gaseous H3PO4⁺, doublet, cation of: phosphoric acid by ωB97X-D3(BJ) => lowest sum of Hirshfeld atomic charges over one OH group 0.10 e, most positive Hirshfeld fragment charge of any OH unit 0.12 e, net Hirshfeld charge on the P atom 0.69 e, partial charge (Hirshfeld) of the O not bound to any H -0.02 e, lowest integrated Hirshfeld spin density on a single OH group 0.00, max Hirshfeld ρ_spin on one OH group 0.08